Simulation summary

crystal; space group; system; theory; result
NbMo2TiN4; P2/m, no. 10; -; rev-vdW-DF2; density of states within about 0.4 eV of the Fermi level 0.334 states/eV per atom
TiNiSi2 (100); Pmn2_1, no. 31; 9.5 Å film; LDA; density of states within about 0.2 eV of the Fermi level 0.473 states/eV per atom